{"compound": "amorphous Al40O60", "method": "r2SCAN+rVV10", "remark": "a learned potential made the glass; this method failed its lab check; its conductivities tend to be low", "κ_AF(300 K) [W m-1 K-1]": 1.55, "thermal diffusivity α at 300 K [mm²/s]": 0.631}
{"compound": "amorphous As50Sn10Sb7Te33", "method": "r2SCAN+rVV10", "remark": "a learned potential made the glass; this method failed its lab check; its conductivities tend to be low", "κ_AF(300 K) [W m-1 K-1]": 0.157, "thermal diffusivity α at 300 K [mm²/s]": 0.117}
{"compound": "amorphous ZrO2-TiO2 (molar ratio 64:36)", "method": "r2SCAN+rVV10", "remark": "a learned potential made the glass; this method failed its lab check; its conductivities tend to be low", "κ_AF(300 K) [W m-1 K-1]": 1.11, "thermal diffusivity α at 300 K [mm²/s]": 0.429}
{"compound": "amorphous SnO2–Al2O3–Ga2O3 (56.1 mol% SnO2, 22.3 mol% Al2O3, 21.6 mol% Ga2O3)", "method": "r2SCAN+rVV10", "remark": "a learned potential made the glass; this method failed its lab check; its conductivities tend to be low", "κ_AF(300 K) [W m-1 K-1]": 0.873, "thermal diffusivity α at 300 K [mm²/s]": 0.348}
{"compound": "amorphous Se62Te16As11Ge11", "method": "r2SCAN+rVV10", "remark": "a learned potential made the glass; this method failed its lab check; its conductivities tend to be low", "κ_AF(300 K) [W m-1 K-1]": 0.136, "thermal diffusivity α at 300 K [mm²/s]": 0.108}
{"compound": "amorphous Al2O3–HfO2 (34.2 mol% Al2O3, 65.8 mol% HfO2)", "method": "r2SCAN+rVV10", "remark": "a learned potential made the glass; this method failed its lab check; its conductivities tend to be low", "κ_AF(300 K) [W m-1 K-1]": 0.889, "thermal diffusivity α at 300 K [mm²/s]": 0.352}
{"compound": "amorphous C30H10N7Si53 (2.502 g/cm3)", "method": "r2SCAN+rVV10", "remark": "a learned potential made the glass; this method failed its lab check; its conductivities tend to be low", "κ_AF(300 K) [W m-1 K-1]": 0.949, "thermal diffusivity α at 300 K [mm²/s]": 0.493}
{"compound": "amorphous In2O3–Al2O3–SiO2 (54.6 mol% In2O3, 30.6 mol% Al2O3, 14.8 mol% SiO2)", "method": "r2SCAN+rVV10", "remark": "a learned potential made the glass; this method failed its lab check; its conductivities tend to be low", "κ_AF(300 K) [W m-1 K-1]": 0.764, "thermal diffusivity α at 300 K [mm²/s]": 0.313}